Simulation summary

## reaction Co(CH2CHCH2)(CO)3(g) + Si2Cl6(g) → Co(SiCl3)(CO)3(g) + SiCl3CH2CHCH2(g)
PW6B95-D3(BJ)//ωB97X-D3(BJ) results
remark: not checked against measurements; an atom bridges the metal and another atom in the product
reaction enthalpy at 298 K: -4.5 kJ/mol